{"formula": "CoNiCu₂", "sg": "P2/m, no. 10", "xc": "GGA-PBEsol", "DOS near EF (about ±0.4 eV) [states/eV per atom]": 1.007, "spin polarisation of the electronic states near the Fermi level [%]": -57.89, "G_VRH [GPa]": 82.83, "VRH Young's modulus [GPa]": 218.1, "maximum local spin moment [Bohr magnetons]": 1.547, "Poisson's ratio νH in the Hill approximation": 0.317}
{"formula": "Sc₂Te₃", "sg": "R-3, no. 148", "xc": "HSE", "calculated band-gap energy [eV]": 1.00}